First-principles data

1. ordered Ba₀.₂₅Ca₀.₇₅Ge₂ (space group R32, no. 155), uniaxially strained by -4.5% along [0001]: DFT (LDA) cell volume per atom 23.1 Å3/atom
2. AgHg₂BSe₂S₂ (space group Pmn2₁, no. 31): DFT-PBEsol cell volume per atom 21.8 Å3/atom
3. Ba₂Nb₂O₇ (space group C2/m, no. 12), ε = +3% along [010], all other strain components zero: DFT (LDA) computed band-gap energy 4.13 eV
4. AlVO₄ (space group F-43m, no. 216): PET-MAD-S 1.6 (machine-learned potential) polycrystalline P-wave velocity 8.235 km s⁻¹, transverse elastic wave velocity in the polycrystal 3.500 km s⁻¹, elastic Debye temperature θD 427.4 K
5. CaPdN (space group P4₂/mmc, no. 131): DFT-PBEsol ab-plane electron-phonon resistivity at 300 K 4.283 μΩ cm, ρc (phonon-limited, 300 K) 121.9 μΩ cm, electron-phonon coupling constant λ 0.126, electron mean free path λ (300 K) 22.53 nm
6. Ti₂ZrAl₅ (space group I4/mmm, no. 139): PET-OMAD-S (machine-learned potential) formation energy from the elements -0.47 eV/atom
7. TaRu3Al2 (space group P4/mmm): r2SCAN+SOC density of electronic states g(E) within roughly 0.2 eV on either side of the Fermi level 0.351 states/eV per atom
8. TaTiRu₃Co₃ (space group P4mm, no. 99): DFT-PBEsol formation energy from the elements -0.21 eV/atom
9. FeNi4 (space group I4/m): DFT (r2SCAN) (remark: without LO-TO splitting) ω_max(Γ) 266 cm-1
10. AuLi2PSe4 (space group I-42m): DFT (r2SCAN) hole effective mass (harmonic mean over directions) 0.981 m_0, highest zone-center phonon frequency of the computed cell 416.4 cm-1
11. ZrTa₂Rh₉ (space group P-3m1, no. 164): vdW-DF3-opt2 density of electronic states g(E) within roughly 0.4 eV on either side of the Fermi level 0.698 states/eV per atom
12. MAX-phase V₂CGe: DFT-PBEsol cell volume per atom 11.5 Å3/atom